Computed values

Calculations on an O atom (bonded to 3 W of the surface) of reacted CO2 (split into CO (on W) and O (on W)) on pristine W(110) (adsorbed at an areal density of 0.88/nm²) with r2SCAN+rVV10 (remark: other products may be lower) yield a shortest O–W bond length to the surface of 2.04 Å, a maximum bond length r<sub>max</sub>(O–W_surf) of 2.06 Å and a vertical position with respect to the top non-H surface atom prior to adsorption of 1.2 Å.